Computed values

Compound & Case & Theory & Remark & Average interatomic distance in the bonds that stretch [Å] \\
\hline
amorphous SiO2 with 4.1 OH per nm² & band of the Si-O stretch of OH bonded to Si (mixed with the Si-O stretch of O bonded to Hf and Si; motion of the slab's own bonds; 2 modes per cell) at the reacting site after the step O-H* + O-Hf(C5H5)(NMe2)2* → (O)2Hf(C5H5)(NMe2)* + HNMe2 (earlier: HfCp(NMe2)3 binds at O-H and loses NMe2 as HNMe2), 1.5 nm² cell & rev-vdW-DF2 & one small patch, and a learned potential made the glass; the product may have lower forms & 1.620 \\
clean Si(111)-2×2 with adatoms & band of the symmetric Sn-H stretch of SnH3 bonded to Si (one mode per cell) at the reacting site after the step SnH4(g) → SnH3* + H* (at an adatom and the nearest rest atom (bare Si and bare Si)), 1.5 nm² cell & DFT (PBEsol) & the product may have lower forms & 1.717 \\